Computed values

| formula | space group | case | theory | remark | result |
|---|---|---|---|---|---|
| La2Mo2C3 | C2/m | (010)-oriented surface, 3.4 Å thick layer | PBEsol | - | theoretical bandgap energy 0.00 eV |
| Zr12O3N | P312 | - | MACE-MPA-0 (machine-learned potential) | - | polycrystalline transverse sound velocity 2.921 km/s; Debye temperature ΘD from the average sound velocity 369.9 K |
| Pt4AgZn5 | P4/mmm | (101)-oriented surface, 8.4 Å thick layer | r2SCAN+SOC | - | work function φ 4.46 eV |
| Pt4NiCu4 | I4/mmm | - | EAM (force field) | without LO-TO splitting | ω_max(Γ) 238 cm^-1 |
| Hf2Zr3N5 | I4/mmm | (001)-oriented surface, 11.3 Å thick layer | HSE06 | - | work function φ 2.12 eV |
| RuCo3Cu2 | Amm2 | - | PBEsol | - | a 4.058 Å; unit-cell parameter b 2.518 Å; c 13.17 Å |
| BaCaCoWO6 | F-43m | - | LDA | doubtful: it includes the strain energy of another functional's geometry | energy relative to the composition-weighted average of Ba2CoWO6 and Ca2CoWO6 in their Fm-3m forms 16.63 meV/atom |
| MnRu2As | P4/mmm | neutral Mn vacancy, 32-atom cell, from the pure elements | PET-OMat-S (machine-learned potential) | - | energy of formation 0.93 eV |
| WFePt2 | I4/mmm | - | MACE-MPA-0 (machine-learned potential) | - | volume 14.6 Å3/atom |
| Li4ZnN2 | R-3m | (11-20) surface, 3.6 Å film | HSE06 | - | surface energy per unit area 0.70 J/m2 |
| Sc3In3Ga2N8 | P2/m | neutral vacancy on the In sublattice (site 2 of 2), supercell size: 32 atoms, reference: pure elements | N12 | - | energy of formation 3.33 eV |
| NiAgCu2Al6 | P3m1 | - | PBEsol | - | min. optical phonon freq. at Γ (imag. as negative) 78.09 cm^-1 |
| VNbO4 | C2/m | - | AM05 | doubtful: it includes the strain energy of another functional's geometry | formation enthalpy -2.52 eV per atom |
| SrCaW2O8 | P2 | - | PET-OMat-S+D3(BJ) (machine-learned potential) | - | G_Hill 39.30 GPa; Hill-averaged Young's modulus 102.2 GPa; highest Γ-point phonon frequency of the simulation cell 856.9 cm^-1; energy relative to the composition-weighted average of SrWO4 and CaWO4 in their P2/c forms 8.031 meV/atom; Voigt-Reuss-Hill Poisson ratio ν_VRH 0.300; aggregate compressional wave velocity VP 4.696 km/s |
| La3CuAl3Si2 | P31m | neutral vacancy on the Al sublattice, supercell size: 27 atoms, reference: pure elements | MS0 | doubtful: it includes the strain energy of another functional's geometry | energy of formation 1.23 eV |
| HfZr2S6 | - | Ta substituting for Hf in a sheet, 1 in 4 | HSE06 | - | ionization potential 5.48 eV |